First-principles data

Al(CH3)2Cl adsorbed on Al-terminated RuAl(100) precovered with 1.9 tmm per nm², 1.07 nm² cell, tmm: trimethylenemethane by optB88-vdW//rev-vdW-DF2 (remark: the same calculation in rev-vdW-DF2 missed its lab check on clean surfaces) => adsorption energy (negative if bound) -1.84 eV, change in adsorption energy from the clean surface (positive if weaker) -0.05 eV
Al(hfac)Cl2 adsorbed on Al/Cu-terminated η2-CuAl(001) (axes b < c < a), hfac: hexafluoroacetylacetonate by RPBE//rev-vdW-DF2 (remark: the same calculation in rev-vdW-DF2 missed its lab check) => adsorption energy (negative if bound) -1.10 eV, formation energy (against Al(s), HCl(g), H2O(g), CH4(g), HF(g) and H2(g)) 6.60 eV
H₂ on the (111) surface of iridium precovered with 7.8 chlorine atoms per nm², simulation cell of 1.03 nm² in the surface plane by RPBE//rev-vdW-DF2 (remark: the same calculation in rev-vdW-DF2 missed its lab check on clean surfaces; the search may have missed a lower arrangement of the layer) => adsorption energy (negative if bound) 0.08 eV
HNMe2 + clean IrO₂(110) adsorption system, intact molecule, surface coverage 0.83 nm^-2 by vdW-DF2 (remark: the same calculation in r2SCAN+rVV10 missed its lab check; the thin slab distorts) => adsorption energy (negative if bound) -2.51 eV
MoCl₅ on fluorinated wurtzite ZnO(10-10) with 11.9 F/nm², intact molecule, surface coverage 0.75 nm^-2 by rev-vdW-DF2//r²SCAN+rVV10 (remark: not checked against measurements; partly dissociated, with a bond stretched by over 18%; the surface is metastable, as it has a lower form; at best metastable, as a reacted form is lower in r2SCAN+rVV10; a bond of the surface opens) => adsorption energy (negative if bound) -1.63 eV
AlH2(hfac) adsorbed on Al/Cu-terminated θ-CuAl2(101), hfac: hexafluoroacetylacetonate by rev-vdW-DF2 (remark: this method missed its lab check) => adsorption energy (negative if bound) -2.02 eV, formation energy (against Al(s), H2O(g), CH4(g), HF(g) and H2(g)) 6.76 eV
GaMe3 adsorbed on bare zinc-blende ZnS(110), intact molecule, surface coverage 0.82 nm^-2 by r²SCAN+rVV10 (remark: this method missed its lab check) => adsorption energy (negative if bound) -1.01 eV
ZrCl₄/β-Si₃N₄(0001) with 6.0 nm⁻² Si–H and 6.0 nm⁻² NH, intact molecule, surface coverage 0.67 nm^-2 by HSE06-D3//r²SCAN+rVV10 (remark: not checked against measurements) => adsorption energy (negative if bound) -0.90 eV
Br adatom on Al-terminated Al₃Ta(110) at an Br precoverage of 7.2 nm⁻², simulation cell of 1.4 nm² in the surface plane by rev-vdW-DF2 (remark: this method missed its lab check on clean surfaces; the surface itself rearranges; the layer rearranges into a lower form than its reference; the layer has a lower arrangement that the search missed; may include a further rebuilding of the surface) => adsorption energy (negative if bound) -2.96 eV
Ti(C₆H₆)₂(ads) on TiSi₂(111) (C54 phase, Si-terminated, precovered with N(CH₃)₂ at 3.9 × 10¹⁴ cm⁻²), simulation cell of 1.82 nm² in the surface plane by rev-vdW-DF2 (remark: this method missed its lab check on clean surfaces) => adsorption energy (negative if bound) -0.53 eV
MoCp(CO)2(NO) adsorbed on Mo(110) precovered with 9.1 CO per nm², 1.75 nm² cell by r²SCAN+rVV10//rev-vdW-DF2 (remark: the same calculation in rev-vdW-DF2 missed its lab check on clean surfaces; an adsorbed state may be short-lived) => adsorption energy (negative if bound) -5.61 eV
CH₄ adsorbed on fluorinated anatase TiO₂(001) with 4.7 terminal F per nm², intact molecule, surface coverage 0.78 nm^-2 by r²SCAN+rVV10 (remark: not checked against measurements; the real surface's reconstruction is left out) => adsorption energy (negative if bound) -0.17 eV